{"formula": "TiNbC2", "sg": "P4/mmm, tetragonal", "case": "neutral C monovacancy (next to 4 Nb and 2 Ti), 32-atom cell, from the pure elements", "xc": "vdW-DF2", "remark": "doubtful: it includes the strain energy of another functional's geometry", "E_form [eV]": 0.5}
{"formula": "ilmenite-type ZnTiO3", "sg": "R-3", "case": "(0001) surface, 18.4 Å film", "xc": "r2SCAN", "IP [eV]": 6.6}